Simulation summary

HSE06 predicts that a Ti-on-Al substitution in 2H-aluminum nitride (lowest formation energy configuration for each q) (remark: not checked against measurements) has a relaxation volume for q = -1, E_F at the VBM of 7.4 Å³, a relaxation volume at charge -1, Fermi level at the bottom of the conduction band of 0.4 Å³, a dΔE_f/dε for (001) in-plane biaxial strain (positive in tension), q = -1, ε_F = 0 at the VBM of -322 meV/% and a strain coefficient of the formation energy for uniaxial stress along [100], tension positive, charge state q = -1, E_F = VBM of -114 meV/%.